Simulation summary

Crystal  Space group  Case  Method  Result
cubic NbCo<sub>5</sub>  #216  Zr replacing Nb, substituted fraction x = 1/4  TM  density of states within about 0.4 eV of the Fermi energy 1.295 states/eV per atom; spin polarization ratio near the Fermi energy -62.78 %; M<sub>tot</sub> per cell 26.11 Bohr magnetons; maximum spin magnetic moment on a single atom 1.649 Bohr magnetons
tetragonal Ti<sub>8</sub>AgAuGa<sub>6</sub>  #139  -  SCAN+rVV10  density of states within about 0.4 eV of the Fermi energy 0.732 states/eV per atom; ΔE<sub>mix</sub> vs. P4/mmm Ti<sub>4</sub>AuGa<sub>3</sub> and P4/mmm Ti<sub>4</sub>AgGa<sub>3</sub> -7.195 meV atom⁻¹
monoclinic Sc<sub>2</sub>Ir<sub>3</sub>Rh<sub>3</sub>B<sub>4</sub>  #10  Pd replacing Rh (site 1 of 3), substituted fraction x = 1/6  BLYP  density of states within about 0.4 eV of the Fermi energy 0.417 states/eV per atom
B2 ruthenium aluminide  -  Pd replacing Al, substituted fraction x = 1/16  DFT (PBEsol)  density of states within about 0.4 eV of the Fermi energy 0.798 states/eV per atom
monoclinic CaMg<sub>6</sub>Cu<sub>6</sub>  #12  neutral Cu vacancy defect (site 1 of 2), cell size N<sub>atoms</sub> = 26  SG4  density of states within about 0.4 eV of the Fermi energy 0.414 states/eV per atom
spinel Mg<sub>2</sub>VO<sub>4</sub>  -  Nb replacing vanadium, substituted fraction x = 1/4  r2SCAN meta-GGA  density of states within about 0.4 eV of the Fermi energy 0.203 states/eV per atom; spin polarization ratio near the Fermi energy 99.99 %; M<sub>tot</sub> per cell 4 Bohr magnetons; maximum spin magnetic moment on a single atom 1.302 Bohr magnetons
orthorhombic lanthanum cuprate  #64  K replacing La, substituted fraction x = 1/8  DFT (PBEsol)  density of states within about 0.4 eV of the Fermi energy 0.263 states/eV per atom
hexagonal ordered Zr<sub>3</sub>Ga<sub>0.5</sub>Al<sub>0.5</sub>  #187  neutral Zr vacancy defect (site 1 of 2), cell size N<sub>atoms</sub> = 24  HSE06 hybrid DFT  density of states within about 0.4 eV of the Fermi energy 0.672 states/eV per atom
hexagonal LaNi<sub>2</sub>Al<sub>3</sub>  #191  neutral Al-on-Ni antisite defect, cell size N<sub>atoms</sub> = 54  r²SCAN+rVV10  density of states within about 0.4 eV of the Fermi energy 0.568 states/eV per atom
rhombohedral Ti<sub>7</sub>Al<sub>6</sub>  #166  neutral Ti-on-Al antisite defect, cell size N<sub>atoms</sub> = 52  HSE06 hybrid DFT  density of states within about 0.4 eV of the Fermi energy 0.542 states/eV per atom
cubic Sc<sub>2</sub>RhZn  #225  -  r²SCAN+SOC  density of states within about 0.4 eV of the Fermi energy 0.576 states/eV per atom
cubic IrGe<sub>2</sub>  #225  neutral Ge vacancy defect, cell size N<sub>atoms</sub> = 24  LAK  density of states within about 0.4 eV of the Fermi energy 0.460 states/eV per atom